Computed values

transition-state theory on r²SCAN+rVV10 run on amorphous HfO2 with a surface F density of 6.7 nm⁻², reaction MoO2Cl2 → MoO2Cl* + Cl* at a full inhibitor layer of butanethiol (bound by BuSH + F* → C4H9S* + HF; 4.2 per nm²), less one molecule per cell,, A = 1.19 nm², P = 10 Pa (remark: not checked against measurements; an unconfirmed saddle; one patch of a glass that a learned potential made; the slab has a lower form; with estimated vibrations) finished: log10 of the prefactor of the reaction from the adsorbed state in s⁻¹ at 400 °C = 13.2